Calculated properties

MACE-MPA-0 (machine-learned potential) gives CrRh5 [P-62m] an energy of formation of -0.1 eV/atom.
r2SCAN+D3(BJ) gives monoclinic ordered Hf<sub>0.4</sub>Zr<sub>0.6</sub>S<sub>0.2</sub>Se<sub>1.8</sub> [Cm, no. 8] an energy of formation of -1.6 eV/atom.
PBEsol predicts that trigonal Zn<sub>3</sub>RuOs<sub>2</sub>F<sub>18</sub> [P3, no. 143] has an energy of formation of -1.8 eV/atom.
LDA predicts that monoclinic Sb<sub>2</sub>AsS<sub>2</sub> [C2/m, no. 12] (remark: doubtful: it includes the strain energy of another functional's geometry) has an energy of formation of -0.2 eV/atom.
LDA gives trigonal RuRhCoAl [P3m1, no. 156] (remark: doubtful: it includes the strain energy of another functional's geometry) an energy of formation of -0.1 eV/atom.
PBEsol gives rhombohedral MgSc<sub>2</sub>O [R3m, no. 160] an energy of formation of -1.5 eV/atom.
r2SCAN+D3(BJ) gives a freestanding sheet of hexagonal ordered GaTe<sub>0.5</sub>S<sub>0.5</sub> [P6<sub>3</sub>mc, no. 186] (number of layers: 1) an energy of formation of -0.5 eV/atom.
r2SCAN gives FeNi2W [P4/mmm] an energy of formation of 0.2 eV/atom.
HSE06 gives tetragonal Y<sub>2</sub>RhAl<sub>8</sub> [P4/mmm, no. 123] an energy of formation of -0.6 eV/atom.
r2SCAN+D3(BJ) predicts that trigonal Au<sub>3</sub>Ag<sub>2</sub>In<sub>4</sub> [P3m1, no. 156] (remark: doubtful: it includes the strain energy of another functional's geometry) has an energy of formation of -0.2 eV/atom.
MACE-MPA-0 (machine-learned potential) gives tetragonal HfTi<sub>2</sub>V<sub>2</sub>N<sub>5</sub> [I4/mmm, no. 139] an energy of formation of -1.5 eV/atom.
r2SCAN+rVV10 gives monoclinic TaNb<sub>2</sub>W<sub>8</sub> [C2/m, no. 12] an energy of formation of -0.1 eV/atom.